compound  symmetry  theory  calculated min. direct gap [eV]  median of the energy distribution of optical transitions [eV]
SrCa3Po4  Pm-3m  HSEsol  2.098  5.053